Simulation summary

formula & functional & intra-adsorbate Hf–N bond length [angstrom] \\
\hline
HfCp(NH)Cl3 adsorbed on Hf/N-terminated HfN(100) & rev-vdW-DF2 & 1.99 \\